Simulation summary

oxygen vacancy (V_O) close to the interface between amorphous HfO2 and amorphous InGaZn4O7, d = 4.0 Å from interface 1 into a-InGaZn4O7, first shell 1 In / 3 Zn by HSE06 (remark: one site in one model; the glass itself may hold the carrier; a nearby site is lower; a lower state of another sort isn't counted; not converged with the cell's size; a lower structure may be missing; this method missed its lab check) → transition level above valence band of amorphous InGaZn4O7 (+2/0) 2.44 eV, transition level below conduction band of amorphous InGaZn4O7 (+2/0) 0.03 eV, transition level above valence band of amorphous HfO2 (+2/0) 2.13 eV, transition level below conduction band of amorphous HfO2 (+2/0) 3.42 eV
H interstitial near the amorphous Al2O3/amorphous InGaZn4O7 interface, distance to interface 2 = 1.7 Å, in a-InGaZn4O7, CN(O) = 1 at q = +1, CN(Zn) = 2 at q = -1 by HISS (remark: one site in one model; a metastable level in HSE06; the same calculation in HSE06 missed its lab check) → transition level above valence band of amorphous InGaZn4O7 (0/-1) 2.02 eV